Computed values

ZrNiGe (space group Pnma), +3% uniaxial strain along [100] | PET-OMAD-S (machine-learned potential) | elastic strain energy 7.375 meV per atom | tension-positive uniaxial stress 5.206 GPa
CrCo3S4 (space group #215), (001)-plane biaxial strain: +2%, cell clamped out of plane | optB88-vdW | elastic strain energy 6.686 meV per atom | direction-averaged in-plane stress σ_ip (positive for tension) 2.997 GPa
IrCu4Ag (space group #156), +2% axial strain in the [11-20] direction | HSE06 hybrid DFT | elastic strain energy 2.781 meV per atom | tension-positive uniaxial stress 3.488 GPa
Ru2RhNi2Ga5 (space group #166), uniaxial ε_[0001] = +1%, ε_⊥ = 0 | PET-OMat-S (machine-learned potential) | elastic strain energy 1.052 meV per atom | tension-positive uniaxial stress 2.469 GPa
keatite (SiO2), +2.4% shear, axes [001] and [110] | Vashishta (force field) | elastic strain energy -0.551 meV per atom | shearing stress 0.252 GPa
BaCuPS4 (space group #82), (001) in-plane biaxial strain of +1.5% | PET-OMAD-S (machine-learned potential) | elastic strain energy 1.643 meV per atom | direction-averaged in-plane stress σ_ip (positive for tension) 0.746 GPa
Cu4ZnHgSn2Se6Te2 (space group #8), +3% axial strain in the [010] direction | PET-OMAD-S (machine-learned potential) | elastic strain energy 3.589 meV per atom | tension-positive uniaxial stress 1.589 GPa
Hg5ZnS2Te4 (space group P3m1), +2% uniaxial strain along [1-100], other dimensions held | r2SCAN meta-GGA | elastic strain energy 2.426 meV per atom | tension-positive uniaxial stress 1.298 GPa
Na6AsPS8 (space group Pm), -2% uniaxial strain along [001] | r2SCAN meta-GGA | elastic strain energy 0.349 meV per atom | tension-positive uniaxial stress -0.323 GPa
Mg2Cd4Se2S3Te (space group #8), +3.6% shear, axes [100] and [010] | SevenNet-l3i5+D3(BJ) (machine-learned potential) | elastic strain energy 1.710 meV per atom | shearing stress 0.561 GPa
Ni (space group #225), -1.5% axial strain in the [111] direction | MEAM (force field) | elastic strain energy 2.500 meV per atom | tension-positive uniaxial stress -4.898 GPa
Ti2AlC MAX phase (space group P63/mmc), +2% uniaxial strain along [0001], other dimensions held | SevenNet-l3i5 (machine-learned potential) | elastic strain energy 4.263 meV per atom | tension-positive uniaxial stress 4.734 GPa
TiNb2Si2 (space group P4/mbm), -1.5% biaxial strain in the (001) plane | PET-OMat-S (machine-learned potential) | elastic strain energy 7.381 meV per atom | direction-averaged in-plane stress σ_ip (positive for tension) -5.094 GPa
orthorhombic In2W3O12, (001) in-plane biaxial strain of +3% | r2SCAN+D3(BJ)+SOC | elastic strain energy 6.440 meV per atom | direction-averaged in-plane stress σ_ip (positive for tension) 1.847 GPa
GeAsSe (space group #52), (001)-plane biaxial strain: +2.25%, cell clamped out of plane | rev-vdW-DF2 | elastic strain energy 6.927 meV per atom | direction-averaged in-plane stress σ_ip (positive for tension) 1.939 GPa
BaPt2P (space group #141), (110) in-plane biaxial strain of +1.5% | PET-OMat-S (machine-learned potential) | elastic strain energy 3.139 meV per atom | direction-averaged in-plane stress σ_ip (positive for tension) 1.283 GPa